Simulation summary

single CuInP$_{2}$S$_{6}$-type layer of CuYP$_{2}$Se$_{6}$, upward-pointing dipole, relaxed from a polar starting structure; GGA-PBEsol (remark: the same calculation in r2SCAN+rVV10 missed its lab check; another form is lower than the polar one); height of the mobile cation above the mid-plane of the layer 1.084 Å
amorphous InGaZnO_x (In/Ga/Zn molar ratio 5/1/3), O atom (bonded to 4 In; 3.20 Å from the defect) at interstitial H (charge +1; as a hydroxyl; nearest metals Ga at 2.5 Å, In at 2.6 Å, In at 2.6 Å, In at 2.9 Å and In at 3.1 Å); LAK on r²SCAN geometries (remark: such values missed their lab check; a learned potential made the glass); ¹⁷O NMR quadrupolar coupling parameter C_Q -1.54 MHz
hexagonal molybdenum ditelluride, Mg-for-Mo substitution (MgMo); r²SCAN+rVV10 with HSE06 band edges (remark: a charge may not be stable); most positive stable charge 1 e
silicon (Si) (Fd$\bar{3}$m, cubic), Pd_Si at a 60-degree perfect dislocation, Burgers vector 1/2⟨110⟩, line along ⟨110⟩, glide plane (111), core structure: glide set, with a 5/7 ring and its core atoms paired along the line, one defect per 15.4 Å of line; r²SCAN (remark: this method missed its lab check; the clean dislocation would itself be charged); segregation energy to the dislocation for charge state 0, sign chosen so that positive means attraction 1.93 eV